According to SG4, a neutral V$_{Hf}$ center in HfTiN [P3m1, no. 156] (27-atom host supercell, chemical potentials taken from the elemental phases) (remark: doubtful: it includes the strain energy of another functional's geometry) has a defect formation energy of 3.9 eV.

According to DFT-r2SCAN, a W$_{Nb}$ center in A15 Nb$_{3}$In (1 in every 24 substituted) has a density of states within about 0.4 eV of the Fermi level of 1.224 states/eV per atom.